With PBEsol, we obtain for Zn$_2$Au$_2$Pd [#166] a c$_{33}$ of 187.9 GPa, a c$_{44}$ of 48.66 GPa, a polycrystalline Poisson's ratio ν (Hill average) of 0.380, an aggregate compressional wave velocity V$_P$ of 3.868 km s⁻¹, an isotropic aggregate V$_S$ of 1.702 km s⁻¹ and a θ$_D$ from the mean sound velocity of 231.4 K. With PBEsol, we obtain for Au$_4$YLa [#123] a c$_{33}$ of 182.9 GPa, a c$_{44}$ of 25.60 GPa, a polycrystalline Poisson's ratio ν (Hill average) of 0.365, an aggregate compressional wave velocity V$_P$ of 3.289 km s⁻¹, an isotropic aggregate V$_S$ of 1.517 km s⁻¹ and a θ$_D$ from the mean sound velocity of 182.9 K. Calculations on Sn$_2$Al$_3$CoSc$_3$ [#189] with PBEsol yield a c$_{33}$ of 170.7 GPa, a c$_{44}$ of 84.36 GPa, a polycrystalline Poisson's ratio ν (Hill average) of 0.217, an aggregate compressional wave velocity V$_P$ of 5.923 km s⁻¹, an isotropic aggregate V$_S$ of 3.562 km s⁻¹ and a θ$_D$ from the mean sound velocity of 443.1 K. With HISS, we obtain for InZnScLa [#131] a c$_{33}$ of 70.88 GPa, a c$_{44}$ of 43.42 GPa, a highest phonon frequency at q = 0 for the cell used in the calculation of 186.4 cm⁻¹, a polycrystalline Poisson's ratio ν (Hill average) of 0.297, an aggregate compressional wave velocity V$_P$ of 4.013 km s⁻¹ and an isotropic aggregate V$_S$ of 2.156 km s⁻¹. Calculations on In$_3$Sc$_2$ [#83] with PBEsol yield a c$_{33}$ of 109.3 GPa, a c$_{44}$ of 53.37 GPa, a polycrystalline Poisson's ratio ν (Hill average) of 0.250, an aggregate compressional wave velocity V$_P$ of 4.399 km s⁻¹, an isotropic aggregate V$_S$ of 2.540 km s⁻¹ and a θ$_D$ from the mean sound velocity of 300.0 K. Calculations on FrCrSe2 [R3m] with PBEsol yield a c$_{33}$ of 96.63 GPa, a c$_{44}$ of 25.40 GPa, a max. atomic spin moment m$_s$ of 3.013 Bohr magnetons, a polycrystalline Poisson's ratio ν (Hill average) of 0.261, an aggregate compressional wave velocity V$_P$ of 3.502 km s⁻¹ and an isotropic aggregate V$_S$ of 1.992 km s⁻¹. With HSE06, we obtain for FeZr$_6$As$_2$ [#189] a c$_{33}$ of 224.8 GPa, a c$_{44}$ of 98.75 GPa, a polycrystalline Poisson's ratio ν (Hill average) of 0.239, an aggregate compressional wave velocity V$_P$ of 5.824 km s⁻¹, an isotropic aggregate V$_S$ of 3.409 km s⁻¹ and a θ$_D$ from the mean sound velocity of 420.4 K. With PBEsol, we obtain for HfV3In2C2 [P3m1] a c$_{33}$ of 266.6 GPa, a c$_{44}$ of 105.7 GPa, a polycrystalline Poisson's ratio ν (Hill average) of 0.237, an aggregate compressional wave velocity V$_P$ of 5.658 km s⁻¹, an isotropic aggregate V$_S$ of 3.320 km s⁻¹ and a θ$_D$ from the mean sound velocity of 454.6 K. With PBEsol, we obtain for GaGe$_2$Sb [#122] a c$_{33}$ of 89.64 GPa, a c$_{44}$ of 42.46 GPa, a polycrystalline Poisson's ratio ν (Hill average) of 0.246, a Vickers hardness (empirical model) of 5.156 GPa, an aggregate compressional wave velocity V$_P$ of 4.331 km s⁻¹ and an isotropic aggregate V$_S$ of 2.514 km s⁻¹. With PBEsol, we obtain for AlGa$_3$Ba [#107] a c$_{33}$ of 94.05 GPa, a c$_{44}$ of 46.48 GPa, a polycrystalline Poisson's ratio ν (Hill average) of 0.240, an aggregate compressional wave velocity V$_P$ of 4.213 km s⁻¹, an isotropic aggregate V$_S$ of 2.465 km s⁻¹ and a θ$_D$ from the mean sound velocity of 290.2 K. Calculations on BaSr2CaSb2O [I4mm] with PBEsol yield a c$_{33}$ of 50.71 GPa, a c$_{44}$ of 19.48 GPa, a highest phonon frequency at q = 0 for the cell used in the calculation of 304.1 cm⁻¹, an excess enthalpy over a mechanical mixture of I4mm BaSr$_3$Sb$_2$O and I4mm BaCa$_3$Sb$_2$O of 44.80 meV/atom, a polycrystalline Poisson's ratio ν (Hill average) of 0.242 and an aggregate compressional wave velocity V$_P$ of 3.805 km s⁻¹. Calculations on Al$_5$CoTaTi$_3$ [#99] with PBEsol yield a c$_{33}$ of 204.9 GPa, a c$_{44}$ of 123.1 GPa, a polycrystalline Poisson's ratio ν (Hill average) of 0.247, an aggregate compressional wave velocity V$_P$ of 6.622 km s⁻¹, an isotropic aggregate V$_S$ of 3.838 km s⁻¹ and a θ$_D$ from the mean sound velocity of 514.5 K. With PBEsol, we obtain for LaRu2Si2N [I4/mmm] a c$_{33}$ of 278.1 GPa, a c$_{44}$ of 63.01 GPa and a polycrystalline Poisson's ratio ν (Hill average) of 0.344. With PBEsol, we obtain for In2Ga2S3Se3 [R3] a c$_{33}$ of 107.7 GPa, a c$_{44}$ of 11.61 GPa and a polycrystalline Poisson's ratio ν (Hill average) of 0.385. Calculations on cobalt(III) selenide [#167] with PBEsol yield a c$_{33}$ of 155.3 GPa, a c$_{44}$ of 77.52 GPa, a polycrystalline Poisson's ratio ν (Hill average) of 0.296, an aggregate compressional wave velocity V$_P$ of 5.393 km s⁻¹, an isotropic aggregate V$_S$ of 2.901 km s⁻¹ and a θ$_D$ from the mean sound velocity of 383.6 K. Calculations on Cu$_3$Pt$_4$W [#139] with PBEsol yield a c$_{33}$ of 308.5 GPa, a c$_{44}$ of 113.9 GPa, a polycrystalline Poisson's ratio ν (Hill average) of 0.330, an aggregate compressional wave velocity V$_P$ of 4.572 km s⁻¹, an isotropic aggregate V$_S$ of 2.306 km s⁻¹ and a θ$_D$ from the mean sound velocity of 320.9 K. Calculations on Al$_3$Ti$_4$ [#176] with PBEsol yield a c$_{33}$ of 205.7 GPa, a c$_{44}$ of 67.75 GPa, a polycrystalline Poisson's ratio ν (Hill average) of 0.262, an aggregate compressional wave velocity V$_P$ of 7.182 km s⁻¹, an isotropic aggregate V$_S$ of 4.080 km s⁻¹ and a θ$_D$ from the mean sound velocity of 536.4 K. Calculations on Nb$_2$ZrCaO$_8$ [#119] with PBEsol yield a c$_{33}$ of 301.7 GPa, a c$_{44}$ of 23.21 GPa, a highest phonon frequency at q = 0 for the cell used in the calculation of 907.2 cm⁻¹, a polycrystalline Poisson's ratio ν (Hill average) of 0.368, an aggregate compressional wave velocity V$_P$ of 6.598 km s⁻¹ and an isotropic aggregate V$_S$ of 3.012 km s⁻¹. Calculations on VHfNbC3 [P3m1] with PBEsol yield a c$_{33}$ of 545.6 GPa, a c$_{44}$ of 234.3 GPa, a polycrystalline Poisson's ratio ν (Hill average) of 0.209, an aggregate compressional wave velocity V$_P$ of 7.843 km s⁻¹, an isotropic aggregate V$_S$ of 4.757 km s⁻¹ and a θ$_D$ from the mean sound velocity of 711.5 K. With r²SCAN, we obtain for Al$_2$Rh$_3$W [#123] a c$_{33}$ of 378.1 GPa, a c$_{44}$ of 162.3 GPa, a polycrystalline Poisson's ratio ν (Hill average) of 0.260, an aggregate compressional wave velocity V$_P$ of 6.274 km s⁻¹, an isotropic aggregate V$_S$ of 3.573 km s⁻¹ and a θ$_D$ from the mean sound velocity of 494.9 K. With PBEsol, we obtain for NiHf$_2$Si$_2$ [#127] a c$_{33}$ of 272.8 GPa, a c$_{44}$ of 136.2 GPa, a polycrystalline Poisson's ratio ν (Hill average) of 0.254, an aggregate compressional wave velocity V$_P$ of 5.458 km s⁻¹, an isotropic aggregate V$_S$ of 3.133 km s⁻¹ and a θ$_D$ from the mean sound velocity of 417.2 K. Calculations on YSc2InC [P4/mmm] with HSEsol yield a c$_{33}$ of 233.0 GPa, a c$_{44}$ of 77.59 GPa, a polycrystalline Poisson's ratio ν (Hill average) of 0.168, an aggregate compressional wave velocity V$_P$ of 6.548 km s⁻¹, an isotropic aggregate V$_S$ of 4.136 km s⁻¹ and a θ$_D$ from the mean sound velocity of 500.0 K. Calculations on ordered W$_{0.8}$Mo$_{0.2}$C [#187] with optB88-vdW yield a c$_{33}$ of 917.5 GPa, a c$_{44}$ of 282.4 GPa and a polycrystalline Poisson's ratio ν (Hill average) of 0.213. Calculations on Au$_6$La$_2$Ca [#191] with PBEsol yield a c$_{33}$ of 61.21 GPa, a c$_{44}$ of 18.73 GPa, a highest phonon frequency at q = 0 for the cell used in the calculation of 149.9 cm⁻¹, a polycrystalline Poisson's ratio ν (Hill average) of 0.413, an aggregate compressional wave velocity V$_P$ of 2.801 km s⁻¹ and an isotropic aggregate V$_S$ of 1.077 km s⁻¹.